Calculated properties

formula; symmetry; theory; net magnetization [μB/atom]
AgCa2YSe4; P4/mmm; DFT-PBEsol; 0.00
HfPd2Cd; Fm-3m; DFT-r2SCAN; 0.00
Sc2Rh; I4/mmm; DFT-PBE; 0.00
NbO2I; Pnma; r2SCAN+rVV10; 0.00
LiBaGdTe3; Cmcm; DFT-PBE; 0.00
CdPO3F; R-3; r2SCAN+rVV10; 0.00
fluorite-type cobaltous fluoride; -; r2SCAN+U; 0.00
NaLiCu2S2; P-42m; DFT-HSE06; 0.00
HgV2I4; Fd-3m; r2SCAN+U+rVV10; 0.86
Y2CoRu3Si4; P-4m2; DFT-r2SCAN; 0.00
rock-salt ZnS; Fm-3m; DFT-HSE06; 0.00
CaNiAsH; P4/nmm; DFT-r2SCAN; 0.00